Calculated properties

Task: estimate the DFT (r2SCAN) result for tetragonal Y5Ir4Ge10 (space group P4/mbm, No. 127).
Answer: compression modulus 126 GPa

Task: estimate the DFT (r2SCAN) result for orthorhombic BaCu4P2 (space group Cmmm, No. 65).
Answer: compression modulus 76 GPa

Task: estimate the DFT (r2SCAN) result for RuRhPd2 (space group R3m).
Answer: compression modulus 233 GPa

Task: estimate the DFT (r2SCAN) result for monoclinic CaGeSiO5 (space group C2/c, No. 15).
Answer: compression modulus 157 GPa